DFT results

- initially clean Mo(110) surface with N at a coverage of 1.2 × 10¹⁴ cm⁻², recoil ejection of Mo from the surface, outward kick perpendicular to the surface on the Mo atom (10 Mo-Mo plus 1 Mo-N surface bonds, 1.10 Å below the top atom), 0.84 nm² supercell at 0 K, one trajectory after 9.643 eV recoil: r²SCAN molecular dynamics force pulling the Mo back (at 13.41 fs) 2.50 eV/Å, force pulling the Mo back (at 24.42 fs) 1.92 eV/Å, force pulling the Mo back (at 38.48 fs) 1.99 eV/Å, force pulling the Mo back (at 51.09 fs) 2.44 eV/Å, force pulling the Mo back (at 67.62 fs) 2.69 eV/Å, force pulling the Mo back (at 87.27 fs) 2.58 eV/Å